optB88-vdW//rev-vdW-DF2 gives CH3C(CH2)CH3 adsorption on Ru/Si-terminated CsCl-type RuSi(110) (remark: the same calculation in rev-vdW-DF2 missed its lab check) an adsorption energy E_ads (negative = bound) of -0.82 eV and a formation energy relative to CH4(g) and H2(g) of 2.45 eV. r²SCAN+rVV10 predicts that O3 on H-covered Ru(0001) (θ_H = 1 ML, fcc hollows) (not dissociated, surface concentration 0.99E14 cm-2) (remark: not checked against measurements; at best metastable, as a reacted form is lower in r2SCAN+rVV10; a bond of the surface opens) has an adsorption energy (negative if bound) of -1.65 eV. RPA@PBEsol//r²SCAN+rVV10 predicts that HCl(ads) on a-InGaZnO4, OH site density 6.9 /nm² (not dissociated, surface concentration 0.86E14 cm-2) (remark: not checked against measurements; one small patch, and a learned potential made the glass; the surface is metastable, as it has a lower form; at best metastable, as a reacted form is lower in r2SCAN+rVV10) has an adsorption energy (negative if bound) of -0.19 eV. HSE06-D3//r²SCAN+rVV10 gives GeCl4/β-Si3N4(0001) with 6.0 NH2 and 6.0 NH per nm² (not dissociated, surface concentration 0.67E14 cm-2) (remark: not checked against measurements; a bond of the surface opens) an adsorption energy (negative if bound) of -0.75 eV.